{"compound": "wolframite-type GaTaO4", "system": "+1% strain along [100], no Poisson relaxation", "method": "DFT (PBEsol)", "static permittivity": 23.1}
{"compound": "BaTe3", "space_group": "No. 113", "method": "DFT (PBEsol)", "volume [Å³ per atom]": 33.0}
{"compound": "Cs2MgPbSe2S2", "space_group": "No. 5", "method": "DFT (r2SCAN)", "hole mass (harmonic mean over directions) [m_e]": 0.823, "highest zone-centre vibration of the computed cell [cm⁻¹]": 311.4, "energy of mixing from Cs2MgPbSe4 and Cs2MgPbS4 in the I-42m structure [meV/atom]": 4.040}
{"compound": "Ga4P3Sb", "space_group": "No. 215", "method": "SOGGA11", "calculated band gap [eV]": 0.00}
{"compound": "Ca2Au", "space_group": "No. 64", "system": "-0.5% [100] uniaxial strain", "method": "PET-OMat-S (machine-learned potential)", "volume [Å³ per atom]": 34.6}
{"compound": "SnPbHgO2Cl2", "space_group": "No. 8", "method": "DFT (r2SCAN)", "volume [Å³ per atom]": 22.0}
{"compound": "Mg2Al2S3Te2", "space_group": "No. 164", "system": "under biaxial strain of -2.4% in the (0001) plane, other dimensions fixed", "method": "MACE-MPA-0+D3(BJ) (machine-learned potential)", "remark": "without LO-TO splitting", "top optical phonon [cm⁻¹]": 568}
{"compound": "Mg4IrAgSn2", "space_group": "No. 187", "method": "PET-OMAD-S (machine-learned potential)", "energy of formation [eV per atom]": -0.27}
{"compound": "Ag2CdGeTe2Se2", "space_group": "No. 5", "system": "under biaxial strain of +1.5% in the (100) plane", "method": "evGW0@r2SCAN", "calculated band gap [eV]": 0.52}
{"compound": "KSe", "space_group": "No. 187", "method": "PBEsol+D3(BJ)", "volume [Å³ per atom]": 30.6}
{"compound": "Ca5Ga", "space_group": "No. 123", "method": "DFT (PBEsol)", "bulk modulus [GPa]": 22}
{"compound": "MgCd2S3", "space_group": "No. 71", "method": "hybrid DFT (HSE06)", "calculated smallest direct gap [eV]": 1.727}